At the r²SCAN+rVV10 level, MoAs (I4_1md) shows an atomic volume of 16.1 Å^3/atom.

At the PET-OMat-S (machine-learned potential) level, Co4Pt3Pd (Pmmm) shows an atomic volume of 13.4 Å^3/atom.